First-principles data

[r²SCAN + one-dimensional multiphonon theory with HSE06 coupling] HfZrO4 (space group Pc), Ta_Hf–H_i complex, total magnetic moment 0 μB for q = -2 and 1 μB for q = -3 (remark: such values missed their lab check badly, and real capture can be far faster): direct multiphonon capture cross-section at 300 K (electron capture at charge -2) = 2e-20 cm²
[DD-r²SCAN + one-dimensional multiphonon theory with HSE06 coupling] ferroelectric orthorhombic HfO2, Si_Hf center, net spin moment: 0 μB for charge 0, 1 μB for charge -1, metastable defect configuration for charge 0 (remark: the carrier changes its orbital on the way; from an extrapolated curve; such values missed their lab check badly, and real capture can be far faster): direct multiphonon capture cross-section at 300 K (electron capture at charge 0) = 4.2e-15 cm²
[HISS + one-dimensional multiphonon theory with HSE06 coupling] α-Al2O3 (space group R-3c), interstitial Al, net spin 0 μB at charge -1 and 1 μB at charge -2, in a metastable form at charge -1 (remark: a lower electronic state was found; other routes probably dominate; such values missed their lab check badly, and real capture can be far faster): direct multiphonon capture cross-section at 300 K (electron capture at charge -1) = 4.6e-22 cm²
[r²SCAN + one-dimensional multiphonon theory with HSE06 coupling] 4H-SiC (space group P63mc), F on C's site next to a vacancy of C, on the quasi-cubic site of C and the quasi-cubic site of C, net spin 1 μB at charge +2 and 0 μB at charge +1, in a metastable form at charge +1 (remark: such values missed their lab check badly, and real capture can be far faster): direct multiphonon capture cross-section at 300 K (hole capture at charge +1) = 7.8e-19 cm²
[r²SCAN + one-dimensional multiphonon theory with HSE06 coupling] m-ZrO2, C_i center, total magnetic moment 1 μB for q = +1 and 0 μB for q = 0 (remark: one charge is never the lowest (negative U); the host also self-traps holes; such values missed their lab check badly, and real capture can be far faster): direct multiphonon capture cross-section at 300 K (hole capture at charge 0) = 1.1e-19 cm²
[HSE06 + one-dimensional multiphonon theory] bixbyite In2O3, N_O–V_O complex, net spin moment: 1 μB for charge +2, 0 μB for charge +1, metastable defect configuration for charge +1 (remark: one charge is never the lowest (negative U); the host also self-traps holes; from an extrapolated curve; the repulsion is overstated; depends on where the coupling is taken; such values missed their lab check badly, and real capture can be far faster): direct multiphonon capture cross-section at 300 K (hole capture at charge +1) = 4e-20 cm², direct multiphonon capture cross-section at 150 K (hole capture at charge +1) = 7.6e-22 cm², direct multiphonon capture cross-section at 450 K (hole capture at charge +1) = 2.5e-19 cm², direct multiphonon capture coefficient at 300 K (hole capture at charge +1) = 2.1e-13 cm³/s, activation energy of the capture cross-section near 300 K (hole capture at charge +1) = 0.13 eV
[HISS + one-dimensional multiphonon theory with HSE06 coupling] β-Si3N4 (space group P63/m), C_Si–Ge_Si complex, net spin moment: 1 μB for charge +1, 0 μB for charge 0, metastable defect configuration for charge 0 (remark: one vibration describes it poorly; from an extrapolated curve; such values missed their lab check badly, and real capture can be far faster): direct multiphonon capture cross-section at 300 K (hole capture at charge 0) = 2.1e-16 cm²
[HISS + one-dimensional multiphonon theory with HSE06 coupling] HfSiO4 (space group I41/amd), Ni on Hf's site, net spin 3 μB at charge -1 and 2 μB at charge -2 (remark: a real capture probably passes through an excited state; other routes probably dominate; such values missed their lab check badly, and real capture can be far faster): direct multiphonon capture cross-section at 300 K (hole capture at charge -2) = 2.2e-20 cm²
[HSE06 + one-dimensional multiphonon theory] rutile SnO2, Zn_Sn center, total magnetic moment 3 μB for q = +1 and 2 μB for q = 0 (remark: the same atoms are lower as another defect; the carrier changes its orbital on the way; from an extrapolated curve; other routes probably dominate; such values missed their lab check badly, and real capture can be far faster): direct multiphonon capture cross-section at 300 K (electron capture at charge +1) = 2.3e-20 cm², direct multiphonon capture cross-section at 150 K (electron capture at charge +1) = 3.2e-21 cm², direct multiphonon capture cross-section at 450 K (electron capture at charge +1) = 1.5e-19 cm², direct multiphonon capture coefficient at 300 K (electron capture at charge +1) = 5.7e-13 cm³/s, activation energy of the capture cross-section near 300 K (electron capture at charge +1) = 0.11 eV
[r²SCAN + one-dimensional multiphonon theory with HSE06 coupling] hexagonal La2O3 (space group P-3m1), Sb_La center, net spin moment: 0 μB for charge +2, 1 μB for charge +1, metastable defect configuration for charge +1 (remark: one charge is never the lowest (negative U); one vibration describes it poorly; the host also self-traps holes; from an extrapolated curve; depends on where the coupling is taken; such values missed their lab check badly, and real capture can be far faster): direct multiphonon capture cross-section at 300 K (hole capture at charge +1) = 3.7e-17 cm²
[HISS + one-dimensional multiphonon theory with HSE06 coupling] anatase TiO2, Cu_Ti center, total magnetic moment 3 μB for q = 0 and 2 μB for q = -1 (remark: the same atoms are lower as another defect; a real capture probably passes through an excited state; the host also self-traps holes; near or past the s-wave limit, so it only shows fast capture; such values missed their lab check badly, and real capture can be far faster): direct multiphonon capture cross-section at 300 K (hole capture at charge -1) = 3.3e-14 cm²
[r²SCAN + one-dimensional multiphonon theory with HSE06 coupling] wurtzite ZnO (space group P63mc), Cu on Zn's site next to a vacancy of Zn, net spin 4 μB at charge +1 and 3 μB at charge 0 (remark: the spin is unsure; one charge would lose its carrier to a band; such values missed their lab check badly, and real capture can be far faster): direct multiphonon capture cross-section at 300 K (hole capture at charge 0) = 9.1e-18 cm²
[HSE06 + one-dimensional multiphonon theory] alpha-quartz SiO2, Al_Si–H_i complex, total magnetic moment 1 μB for q = -1 and 0 μB for q = -2 (remark: one charge is never the lowest (negative U); the pair isn't bound at some charges; one vibration describes it poorly; the repulsion is overstated; depends on where the coupling is taken; such values missed their lab check badly, and real capture can be far faster): direct multiphonon capture cross-section at 300 K (electron capture at charge -1) = 2.5e-19 cm², direct multiphonon capture cross-section at 150 K (electron capture at charge -1) = 2.8e-21 cm², direct multiphonon capture cross-section at 450 K (electron capture at charge -1) = 2.5e-18 cm², direct multiphonon capture coefficient at 300 K (electron capture at charge -1) = 4.2e-12 cm³/s, activation energy of the capture cross-section near 300 K (electron capture at charge -1) = 0.16 eV
[r²SCAN + one-dimensional multiphonon theory with HSE06 coupling] InGaZnO4 (space group P2/m), W_In–Zn_Ga complex, cation-ordered model, 6-fold O-coordinated In site, mean neighbour distance 2.19 Å, spin moment 0 μB at charge +2 and 1 μB at charge +1 (remark: from an extrapolated curve; such values missed their lab check badly, and real capture can be far faster): direct multiphonon capture cross-section at 300 K (electron capture at charge +2) = 2.9e-16 cm²
[r²SCAN + one-dimensional multiphonon theory with HSE06 coupling] diamond cubic Si (space group Fd-3m), Ga_Si–Fe_i complex, total magnetic moment 4 μB for q = +1 and 3 μB for q = 0 (remark: the carrier changes its orbital on the way; other routes probably dominate; such values missed their lab check badly, and real capture can be far faster): direct multiphonon capture cross-section at 300 K (hole capture at charge 0) = 3.1e-17 cm²
[HSE06 + one-dimensional multiphonon theory] β-Ga2O3, V_Ga–H_i complex, Ga sublattice position coordinated by 4 O atoms, mean separation 1.84 Å, total spin magnetization 2 μB (charge state 0), 1 μB (charge state -1), metastable state of the 0 defect (remark: one charge is never the lowest (negative U); the spin is unsure; the carrier changes its orbital on the way; from an extrapolated curve; other routes probably dominate; such values missed their lab check badly, and real capture can be far faster): direct multiphonon capture cross-section at 300 K (electron capture at charge 0) = 7.9e-23 cm², direct multiphonon capture cross-section at 150 K (electron capture at charge 0) = 8.9e-24 cm², direct multiphonon capture cross-section at 450 K (electron capture at charge 0) = 5.4e-22 cm², direct multiphonon capture coefficient at 300 K (electron capture at charge 0) = 1.8e-15 cm³/s, activation energy of the capture cross-section near 300 K (electron capture at charge 0) = 0.11 eV
[DD-r²SCAN + one-dimensional multiphonon theory with HSE06 coupling] wurtzite AlN, P_Al center, total magnetic moment 0 μB for q = +2 and 1 μB for q = +1 (remark: one charge is never the lowest (negative U); from an extrapolated curve; near or past the s-wave limit, so it only shows fast capture; such values missed their lab check badly, and real capture can be far faster): direct multiphonon capture cross-section at 300 K (electron capture at charge +2) = 1.7e-12 cm²
[HSE06 + one-dimensional multiphonon theory] c-BN, B_N center, total magnetic moment 1 μB for q = -1 and 0 μB for q = -2 (remark: the carrier changes its orbital on the way; from an extrapolated curve; other routes probably dominate; such values missed their lab check badly, and real capture can be far faster): direct multiphonon capture cross-section at 300 K (hole capture at charge -2) = 1.8e-23 cm², direct multiphonon capture cross-section at 150 K (hole capture at charge -2) = 3.2e-23 cm², direct multiphonon capture cross-section at 450 K (hole capture at charge -2) = 1.8e-23 cm², direct multiphonon capture coefficient at 300 K (hole capture at charge -2) = 2.1e-16 cm³/s, activation energy of the capture cross-section near 300 K (hole capture at charge -2) = -0.01 eV
[HSE06 + one-dimensional multiphonon theory] α-quartz GeO2 (space group P3121), Mg_Ge center, total magnetic moment 1 μB for q = +1 and 0 μB for q = 0 (remark: it has rearranged away from the named sites; the same atoms are lower as another defect; the carrier moves to other atoms on the way, and a lower barrier may exist; such values missed their lab check badly, and real capture can be far faster): direct multiphonon capture cross-section at 300 K (hole capture at charge 0) = 2.1e-16 cm², direct multiphonon capture cross-section at 150 K (hole capture at charge 0) = 2.3e-16 cm², direct multiphonon capture cross-section at 450 K (hole capture at charge 0) = 2.3e-16 cm², direct multiphonon capture coefficient at 300 K (hole capture at charge 0) = 7.7e-10 cm³/s, activation energy of the capture cross-section near 300 K (hole capture at charge 0) = 0.00 eV
[r²SCAN + one-dimensional multiphonon theory with HSE06 coupling] tetragonal SrTiO3 (space group I4/mcm), Mo on Ti's site, net spin 1 μB at charge +1 and 2 μB at charge 0 (remark: the carrier changes its orbital on the way; depends on the cell's size; may include a distortion of the host itself; from an extrapolated curve; other routes probably dominate; such values missed their lab check badly, and real capture can be far faster): direct multiphonon capture cross-section at 300 K (hole capture at charge 0) = 6.2e-21 cm²
[HSE06 + one-dimensional multiphonon theory] sphalerite ZnSe, Se_Zn center, total magnetic moment 1 μB for q = +1 and 0 μB for q = 0 (remark: from an extrapolated curve; other routes probably dominate; such values missed their lab check badly, and real capture can be far faster): direct multiphonon capture cross-section at 300 K (electron capture at charge +1) = 2.6e-22 cm², direct multiphonon capture cross-section at 450 K (electron capture at charge +1) = 5.6e-20 cm², direct multiphonon capture coefficient at 300 K (electron capture at charge +1) = 8.5e-15 cm³/s, activation energy of the capture cross-section near 300 K (electron capture at charge +1) = 0.38 eV
[r²SCAN + one-dimensional multiphonon theory with HSE06 coupling] cubic Y2O3 (space group Ia-3), Cl on O's site, net spin 1 μB at charge 0 and 2 μB at charge -1 (remark: the carrier changes its orbital on the way; from an extrapolated curve; such values missed their lab check badly, and real capture can be far faster): direct multiphonon capture cross-section at 300 K (electron capture at charge 0) = 1.1e-16 cm²